DFT results

At the DFT (r2SCAN) level, cubic Ni20Sn2GeB6 (Fm-3m) shows a crystallographic density D_x of 8.84 g/cc, a formation energy ΔE_cp relative to the most competing phases of 3 meV/atom, an atomization energy per atom of 5.11 eV per atom and a D(E_F) of 0.64 per eV per atom.